According to r²SCAN on HSE06 geometries, the tin-nitrogen pair (Sn_Hf–N_i) in monoclinic HfO2 (P21/c) (charge +2, spin 1/2, about C1 symmetry, nucleus: Hf with 7 O at 2.02 to 2.24 Å and 1 N at 2.60 Å, 2.6 Å from the atom with the most spin) (remark: the isotropic part lacks core polarization) has an isotropic component of the ¹⁷⁷Hf hyperfine tensor of 9.44 MHz and a dipolar ¹⁷⁷Hf hyperfine coupling constant T (A∥ = a_iso + 2T) of 0.72 MHz.
At the r²SCAN on HSE06 geometries level, the carbon-strontium pair (C_O–Sr_Hf) in HfO4Zr (Pc) (polar orthorhombic phase, Hf and Zr in alternate (001) planes, charge -1, spin 1/2, on the O site with 2 Hf and 1 Zr at a mean 2.11 Å, about C1 symmetry, nucleus: Hf with 7 O at 1.99 to 2.60 Å and 1 C at 2.17 Å, 2.17 Å from the atom with the most spin) (remark: the isotropic part lacks core polarization) shows an isotropic component of the ¹⁷⁷Hf hyperfine tensor of 3.97 MHz and a dipolar ¹⁷⁷Hf hyperfine coupling constant T (A∥ = a_iso + 2T) of 3.34 MHz.